Calculated properties

1. Ni6IrZn3Ga2(010) (space group Pmmm), non-spin-polarized: DFT (r2SCAN) E_surf 2.01 J/m2
2. Zr5Pd5Cu2Au8(101) (space group P2/c): DFT (r2SCAN) E_surf 1.55 J/m2
3. CaCoAlO4(011) (space group Pnma), non-spin-polarized: DFT (r2SCAN) E_surf 1.73 J/m2
4. Re8OsSiAs20 (space group C2/m), (100) surface: r2SCAN+rVV10 E_surf 1.01 J/m2
5. Pt2Zr5N4(01-13) (space group P-3m1): DFT (r2SCAN) E_surf 1.47 J/m2
6. Ba4As2Te(100) (space group Pnma): r2SCAN+rVV10 E_surf 0.58 J/m2
7. cubic BAs (space group F-43m), (211) surface: DFT (r2SCAN) (remark: may be polar) E_surf 1.91 J/m2
8. LiTa4B5(110) (space group Cmcm): DFT (r2SCAN) E_surf 2.45 J/m2
9. CoAlSi(101) (space group Pnma), non-spin-polarized: DFT (r2SCAN) E_surf 0.98 J/m2
10. Ni4Zn3Ge(321) (space group Im-3m), non-spin-polarized: DFT (r2SCAN) E_surf 1.61 J/m2
11. Ni3Ga(111) (space group Pm-3m): DFT (r2SCAN) E_surf 1.82 J/m2
12. Sc6V21C26(100) (space group Fm-3m): DFT (r2SCAN) E_surf 1.24 J/m2
13. Hf3GeN2(10-12) (space group P63/mmc): DFT (r2SCAN) E_surf 1.78 J/m2
14. Ag24PdS7Br8(10-1) (space group P-1): DFT (r2SCAN) (remark: perhaps lowered by a distortion) E_surf 0.13 J/m2
15. BeSiB2P4(001) (space group I-4): DFT (r2SCAN) (remark: may be polar) E_surf 1.69 J/m2
16. Nd3CuO6(10-1) (space group C2/m): DFT (r2SCAN) E_surf 0.90 J/m2
17. CsCdAl2As3(131) (space group Ama2): DFT (r2SCAN) E_surf 0.45 J/m2
18. Zn24S23(10-1) (space group Pm): DFT (LDA) (remark: may be polar) E_surf 0.75 J/m2
19. Mg10Sb2Te7 (space group I-4m2), (001) surface: r2SCAN+rVV10 E_surf 0.58 J/m2
20. Zr4TiAgIn2 (space group I4/mcm), (210) surface: DFT (r2SCAN) E_surf 1.56 J/m2
21. Fe4Al3 (space group I4/mmm), (001) surface: DFT (r2SCAN) E_surf 1.33 J/m2
22. TiSi39C40(001) (space group Pm): DFT (r2SCAN) (remark: may be polar) E_surf 3.67 J/m2
23. NaZnIn2(PO4)3 (space group C2/c), (100) surface: DFT (r2SCAN) E_surf 0.72 J/m2
24. Fe3Pd4(31-1) (space group C2/m): DFT (r2SCAN) E_surf 1.65 J/m2